At the the spins' linear response (PBE+U, then mean field) level, GdFe₄Ga₂Al₆ [Immm] (transition: Curie) shows a mean-field Curie temperature from linear-response theory of 655 K and a paramagnetic Curie temperature θ_p from linear-response theory of 60 K.
According to r2SCAN linear response, mean field, AgMnTe₂ [I-42d] (transition: Curie) has a mean-field Curie temperature from linear-response theory of 620 K.
At the PBE linear response, mean field level, MnNi₄Al [Cmcm] (transition: Curie) shows a mean-field Curie temperature from linear-response theory of 718 K.
At the r2SCAN linear response, mean field level, K₂CoI₂Br₂ [P-4] (transition: Curie) shows a mean-field Curie temperature from linear-response theory of 2.0 K.
At the the spins' linear response (PBE+U, then mean field) level, Eu₃Cu₂P₂N [R-3m] (transition: Curie) shows a mean-field Curie temperature from linear-response theory of 175 K and a paramagnetic Curie temperature θ_p from linear-response theory of 148 K.
At the r2SCAN linear response level, Fe₂AlB₂ MAB phase (transition: Curie) shows a mean-field Curie temperature from linear-response theory of 891 K, a paramagnetic Curie temperature θ_p from linear-response theory of 891 K and a magnon band width W_mag (linear-response method) of 791 meV.
According to PBE linear response, mean field, NbMn₂Co₄Si [P4/mmm] (transition: Curie) has a mean-field Curie temperature from linear-response theory of 1264 K.
According to r2SCAN linear response, mean field, Sr₂CrRuO₆ [R-3] (transition: Curie) has a mean-field Curie temperature from linear-response theory of 796 K.
At the PBE linear response, mean field level, bcc Fe [Im-3m] (transition: Curie) shows a mean-field Curie temperature from linear-response theory of 1001 K.
According to PBE+U linear response, mean field, Sr₂FeTiO₆ [P4/mmm] (transition: Curie) has a mean-field Curie temperature from linear-response theory of 649 K.
At the PBE linear response, mean field level, WFeAl₄ [F222] (transition: Curie) shows a mean-field Curie temperature from linear-response theory of 1005 K.
According to r2SCAN linear response, mean field, Ba2CrRuO6 [P63mc] (transition: Curie) has a mean-field Curie temperature from linear-response theory of 1003 K.
According to PBE+U linear response, mean field, KNiCrF₆ [F-43m] (transition: Curie) has a mean-field Curie temperature from linear-response theory of 179 K.
At the PBE linear response, mean field level, TiMn [Pm-3m] (transition: Curie) shows a mean-field Curie temperature from linear-response theory of 533 K.
At the PBE linear response, mean field level, Ni₈H [Fm-3m] (transition: Curie) shows a mean-field Curie temperature from linear-response theory of 469 K.
According to PBE+U linear response, mean field, NaCuNiF6 [Pc] (transition: Curie) has a mean-field Curie temperature from linear-response theory of 679 K.
At the PBE linear response, mean field level, C15 HfFe₂ (transition: Curie) shows a mean-field Curie temperature from linear-response theory of 1189 K.
At the PBE linear response, mean field level, Mn₃Ni₈Cu₂Ga₃ [Pmmm] (transition: Curie) shows a mean-field Curie temperature from linear-response theory of 523 K.
According to r2SCAN linear response, mean field, Ca₂CrRuO₆ [P2₁/c] (transition: Curie) has a mean-field Curie temperature from linear-response theory of 580 K.
At the r2SCAN linear response, mean field level, CdFe₂Se₄ [I-4] (transition: Curie) shows a mean-field Curie temperature from linear-response theory of 1290 K.
At the r2SCAN linear response, mean field level, Mn₂Se₂S [C2/m] (transition: Curie) shows a mean-field Curie temperature from linear-response theory of 610 K.
According to PBE+U linear response, mean field, V₃O₅ [P-1] (transition: Curie) has a mean-field Curie temperature from linear-response theory of 230 K.
At the r2SCAN linear response level, Rb₂MnPdF₆ [Fm-3m] (transition: Curie) shows a mean-field Curie temperature from linear-response theory of 678 K, a paramagnetic Curie temperature θ_p from linear-response theory of -421 K, a magnon band width W_mag (linear-response method) of 215 meV and a spin-wave stiffness D from linear response of 756 meV Å².
At the r2SCAN linear response, mean field level, Ac2NiCoO6 [R-3] (transition: Curie) shows a mean-field Curie temperature from linear-response theory of 534 K.